crystal & symmetry & system & theory & remark & specific surface energy [J/m^2] \\
\hline
TlBa2F5 & Cm & (001) surface & r²SCAN+rVV10 & - & 0.2 \\
orthorhombic tin diselenide & Pnma, No. 62 & (001) surface & r²SCAN+rVV10 & - & 0.2 \\
Heusler Fe2VGa & - & (111) surface & r²SCAN+rVV10 & - & 2.7 \\
antiperovskite Ni3ZnN & - & (100) surface, no spin & PBEsol & - & 1.6 \\
rhombohedral Mo3Te4 & R-3, No. 148 & (01-12) surface & r²SCAN+rVV10 & - & 0.6 \\
hexagonal BaPt2Au3 & P6/mmm, No. 191 & (21-32) surface & r2SCAN & - & 1.1 \\
Zr2W3Re & R-3m & (10-11) surface & LDA & - & 3.4 \\
Mg3CdS4 & P-43m & (331) surface & r2SCAN & - & 0.8 \\
rhombohedral CsScSe2 & R3m, No. 160 & (11-20) surface & r2SCAN & - & 0.4 \\
triclinic Hf2Ta4Rh5Ir2Sb7 & P1, No. 1 & (1-10) surface & r2SCAN & may be polar & 1.8 \\
A15 Mo3Ir & - & (111) surface & r2SCAN & - & 3.0 \\
rhombohedral Mn3FeCo4Sb2 & R-3m, No. 166 & (11-26) surface & r2SCAN & - & 1.8 \\